{"formula": "Co3NiSi4", "sg": "#146", "case": "+2% biaxial strain in the (11-20) plane, other dimensions held", "xc": "DFT (LDA)", "density of states within about 0.2 eV of the Fermi level [states/eV per atom]": 0.400, "energy relative to the unstrained cell [meV/atom]": 13.80, "mean in-plane stress, positive in tension [GPa]": 10.03}